Simulation summary

crystal & symmetry & functional & result \\
\hline
Na2GeOsO6 & P1 & r2SCAN shifted to the HSE06 gap & long-wavelength refractive index 2.17; clamped-ion dielectric permittivity ε(∞) 4.69; refractive index at 589 nm 2.32; optical anisotropy Δn in the long-wavelength limit 0.301; refractive-index anisotropy at 589 nm 0.594; direct-transition absorption onset at α = 1 × 10⁴ cm⁻¹ 1.83 eV \\
Rb$_{2}$NaIrH$_{6}$ & Fm-3m & r2SCAN shifted to the HSE06 gap & long-wavelength refractive index 1.84; clamped-ion dielectric permittivity ε(∞) 3.40; refractive index at 589 nm 1.89; Abbe number 25; direct-transition absorption onset at α = 1 × 10⁴ cm⁻¹ 4.66 eV; calculated absorption threshold measured from the band-gap energy 1.09 eV \\
CaTa$_{2}$O(P$_{4}$O$_{13}$)(P$_{2}$O$_{7}$) & C2/m & r2SCAN shifted to the HSE06 gap & long-wavelength refractive index 1.64; clamped-ion dielectric permittivity ε(∞) 2.68; refractive index at 589 nm 1.66; optical anisotropy Δn in the long-wavelength limit 0.053; refractive-index anisotropy at 589 nm 0.058; Abbe number 43 \\
Li2Mn3AlO8 & C2/m & r2SCAN+U shifted to the HSE06 gap & long-wavelength refractive index 2.15; clamped-ion dielectric permittivity ε(∞) 4.63; refractive index at 589 nm 2.25; optical anisotropy Δn in the long-wavelength limit 0.150; refractive-index anisotropy at 589 nm 0.176; direct-transition absorption onset at α = 1 × 10⁴ cm⁻¹ 2.69 eV \\
RbH$_{2}$PO$_{3}$Se & Cm & r2SCAN shifted to the HSE06 gap & long-wavelength refractive index 1.72; clamped-ion dielectric permittivity ε(∞) 2.95; refractive index at 589 nm 1.74; optical anisotropy Δn in the long-wavelength limit 0.155; refractive-index anisotropy at 589 nm 0.168; Abbe number 38 \\
Fr2NaGdCl6 & Fm-3m & r2SCAN+rVV10 shifted to the HSE06 gap & long-wavelength refractive index 1.66; clamped-ion dielectric permittivity ε(∞) 2.76; refractive index at 589 nm 1.68; Abbe number 56; direct-transition absorption onset at α = 1 × 10⁴ cm⁻¹ 6.40 eV; calculated absorption threshold measured from the band-gap energy 0.07 eV \\
Na2Ni2TeO6 & C2/m & r2SCAN+U shifted to the HSE06 gap & long-wavelength refractive index 1.82; clamped-ion dielectric permittivity ε(∞) 3.32; refractive index at 589 nm 1.85; optical anisotropy Δn in the long-wavelength limit 0.115; refractive-index anisotropy at 589 nm 0.127; Abbe number 37 \\
olivine-type CaYGaO$_{4}$ & - & r2SCAN shifted to the HSE06 gap & long-wavelength refractive index 1.80; clamped-ion dielectric permittivity ε(∞) 3.23; refractive index at 589 nm 1.82; optical anisotropy Δn in the long-wavelength limit 0.007; refractive-index anisotropy at 589 nm 0.007; Abbe number 46 \\